Calculated properties

NbOI2-type phase of monolayer NbOI2, uniform polarization reversal at fixed lattice / r²SCAN (remark: not checked against measurements) / switching barrier: 23.82 meV per 8-atom cell
single-layer NbOBr2 with the NbOI2-type structure, εxx = εyy = +2%, uniform P → −P switching in a fixed cell / LDA (remark: not checked against measurements) / switching barrier: 21.45 meV per 8-atom cell
single-layer NbOCl2 with the NbOI2-type structure, at +4% strain along the metal-oxygen chain axis with the other axis held, uniform polarization reversal at fixed lattice / r²SCAN (remark: not checked against measurements) / switching barrier: 214.43 meV per 8-atom cell